First-principles data

an O vacancy near the interface of HfO2/SiO2 on Si(001) (model 2) (1.6 Å into a-SiO2 from interface 3, where SiO2 meets HfO2 (second interface), neighbours: 1 Hf, 2 Si) was studied in DFT (r2SCAN) (remark: one site in one model; one charge is only metastable; the same calculation in HSE06 missed its lab check), where its trap energy ET − EV for the +1/0 transition, referenced to the Si valence band equals -1.96 eV. a normal Si–Si bond carrying an added O atom close to the Si(001)/SiO2 interface (d_int = 0.2 Å (in a-SiO2, from interface #2)) was studied in DFT (r2SCAN) (remark: one site in one model; one charge is only metastable; the same calculation in HSE06 missed its lab check), where its trap energy ET − EV for the 0/-2 transition, referenced to the Si valence band equals 2.38 eV.